Simulation summary

Crystal, Space group, Case, Theory, Remark, WF [eV], experimental value
(2 0 1) Ni1 Si1 surface, "Pnma, orthorhombic", "outer planes as cut: Si/Ni/Ni/Si at depths of 0.0/0.1/0.9/1.0 Å, axes: 5.2 × 3.4 × 5.6 Å", RPBE//rev-vdW-DF2, not checked against measurements, 4.8, Ni1 Si1 (Pnma): work function = 4.82 eV
(1 0 1) Rh1 Si1 surface, "Pnma, orthorhombic", "outer planes as cut: Rh2/Rh2/Si/Si at depths of 0.0/1.7/1.9/2.4 Å, axes: 5.6 × 3.1 × 6.4 Å", optB88-vdW//rev-vdW-DF2, not checked against measurements, 4.7, -
(10-10) Al5 W1 surface, "P6322, hexagonal", outer planes as cut: Al3W/Al4/Al3W/Al2 at depths of 0.0/1.4/2.9/4.2 Å, r²SCAN+rVV10//rev-vdW-DF2, not checked against measurements, 4.2, -
Co, P63/mmc, "(11-26) surface, unreconstructed, vicinal to (0001)", r²SCAN+rVV10 on rescaled PBEsol geometries, not checked against measurements, 4.4, Co (phase not stated): work function = 5 eV (typical literature value)
(3 2 1) Mo surface, "Im-3m, cubic", -, RPBE//rev-vdW-DF2, not checked against measurements, 4.0, "work function = 4.14 eV ((321) face, relative to emitter average, field emission)"
(11-20) Si2 Ta1 surface, "P6422, hexagonal", outer planes as cut: Si2/Ta2Si2/TaSi2/Si2 at depths of 0.0/0.1/1.3/2.4 Å, rev-vdW-DF2, not checked against measurements, 4.4, Si2 Ta1 (P6222): work function = 4.71 eV (298 K)
Si2 W1, -, "(2 2 -1) facet, C11b structure, unreconstructed, vicinal to (110), third lowest-energy edge termination in PBEsol at midway chemical potentials, whose least coordinated atom is W with 5 neighbours, with 1 fewer Si atom per period than the crystal and its terraces would have", RPBE on rescaled PBEsol geometries, not checked against measurements, 4.0, -
VSi2, P6222, (0001) surface, rev-vdW-DF2, not checked against measurements, 4.4, VSi2 (P6222): work function = 3.2 eV (298 K)
(2 1 3) Al3 Ta1 surface, "I4/mmm, tetragonal", "outer planes as cut: Al/Al/Al/Ta at depths of 0.0/0.4/0.7/1.1 Å, axes: 3.8 × 3.8 × 8.6 Å", rev-vdW-DF2, not checked against measurements, 4.5, "Al3 Ta1 (phase not stated): work function = 3 eV (1500 K, approximate)"
(3 1 0) Co1 Si2 surface, "Fm-3m, cubic", -, r²SCAN+rVV10//rev-vdW-DF2, not checked against measurements, 4.7, Co1 Si2 (Fm-3m): work function = 4.4 eV
(1 1 0) Co1 Si1 surface, "P213, cubic", outer planes as cut: CoSi/Si/Si/CoSi at depths of 0.0/0.6/1.0/1.6 Å, optB88-vdW//rev-vdW-DF2, not checked against measurements, 5.0, Co1 Si1 (P213): work function = 4.87 eV (polycrystal)
(2 4 3) Cu surface, "Fm-3m, cubic", "unreconstructed, vicinal to (111)", r²SCAN+rVV10 on rescaled PBEsol geometries, not checked against measurements, 4.6, "Cu (fcc, Fm-3m): work function = 4.65 eV (polycrystal, photoelectric)"